DFT results

Formula & Case & Method & Hf–O(carboxy) bond length, shortest [Å] & Maximum bond length d(Hf–O) to the ligand's carboxyl oxygen [Å] & Shortest Hf–OH bond length [Å] & d_max(Hf–OH) [Å] & Distance from Hf to the nearest coordinated water oxygen [Å] & max. hafnium–water bond length r(Hf–Ow) [Å] \\
\hline
[Hf(C2H3O2)2(OH)2(H2O)2] (solvent: water) & pentagonal bipyramidal, singlet, ligand bound by 3 carboxyl O; ligand, in any protonation state: acetate & B3LYP-D4/C-PCM with no outer waters & 2.185 & 2.291 & 1.994 & 2.032 & 2.262 & 2.291 \\